## NaReN2 (R3m)
r2SCAN results
volume: 10.5 Å³ per atom

## As-doped Al18Ga18N36
VASP (PBE+U) results
Et − Ev: 0.4437 eV
nonradiative hole capture barrier: 0.0138 eV
DLTS signal peak temperature Tp: 207 K
coefficient of radiative electron capture: 9.53 10⁻¹³ cm³/s

## SiMe3(N(CC(C)(F)F)C(C)C(F)(F)F), 300 °C
B3LYP-D3(BJ) results
E_saddle (oxide): 0.67 eV
reaction energy on oxide: -0.93 eV

## Pd5CdSe (P4/mmm)
r2SCAN results
volume: 16.4 Å³ per atom

## AlB2-type ThNi2, (10-12) surface, no spin
r2SCAN+rVV10 results
surface energy σ: 1.82 J/m²

## CaTiBr6 (P312)
HSE06 results
calculated energy band gap: 2.59 eV

## Be-doped GaSe (10^17.5 cm⁻³) grown at 900 °C with an anion share of 0.7
VASP (PBEsol with hybrid band edges) results
log10 hole carrier concentration (cm-3): 13.21
log10 of the solid solubility limit in atoms/cm³: 18.05
supersaturation (μ − μ_sat): -0.222 eV

## Ni2OsIr2 (C2/m)
r2SCAN results
calculated density: 18.02 g/cc
cohesive energy: 6.29 eV/atom
DOS at EF: 0.93 per eV per atom

## Zn2B3O6 (I-43m), ion: Cu, by: interstitial, directions: 1
r2SCAN (on a learned potential's structures, which DFT didn't relax again where its forces were small, with any size correction from that potential's own relaxations) results
migration energy of interstitial copper: 2.30 eV

## GdCuSi (P-6m2)
r2SCAN results
magnetic moment per atom: 2.47 μB/atom
lab value: GdCuSi (AlB2 type, P6/mmm): saturation moment per atom = 2.3 μB

## Cs2Al2O(PO4)2 (P-1)
GW (G0W0@r2SCAN) results
calculated energy band gap: 8.57 eV

## −1.5% strained Au3Ni/Re(0001) surface at 400 °C
Our DFT code (PBE) results
d-band centre position Ed: -3.93 eV
lowest exchange energy Eex with the second layer: 0.70 eV
energy of adsorption of CO on the surface: -1.38 eV
CO–metal stretching vibration frequency in the atop geometry: 465 cm-1
ν_C–O (on-top CO): 2029 cm-1